{"compound": "hexagonal La2O3", "space_group": "P-3m1", "system": "Al on La's site next to Zr on La's site, charge -1, C1 symmetry", "method": "RPBE at r2SCAN's lattice", "average Al–O bond length over 4 bonds to the defect Al [Å]": 1.806}
{"compound": "ZnO (zinc monoxide)", "system": "complex of a Sn substitutional on Zn and an Al substitutional on Zn (Sn(Zn)–Al(Zn)), charge state +1, Cs symmetry", "method": "PBEsol at r2SCAN's lattice", "remark": "the structure may be metastable in r2SCAN", "average Al–O bond length over 4 bonds to the defect Al [Å]": 1.796}
{"compound": "zircon-type hafnium(IV) silicate", "system": "complex of a Ti substitutional on Hf and an Al substitutional on Si (Ti(Hf)–Al(Si)), charge state -1, Cs symmetry", "method": "RPBE at r2SCAN's lattice", "average Al–O bond length over 4 bonds to the defect Al [Å]": 1.734}